Simulation summary

Calculations on a silicon vacancy near the interface of SiO$_{2}$ with the (001) surface of relaxed Si$_{0.25}$Ge$_{0.75}$ (z = 0.2 Å into a-SiO$_{2}$ (z = 0 at interface 1), bonding neighbors: 2 O, 2 Si) with TASK (remark: one site in one model; a metastable level in HSE06; the defect moves or rebonds away from this site; includes a wider rearrangement of the stack; not converged with the cell's size; the same calculation in HSE06 missed its lab check) yield a thermodynamic charge-state transition energy (-1/-2) from the valence band top of Si$_{0.25}$Ge$_{0.75}$ of 0.53 eV.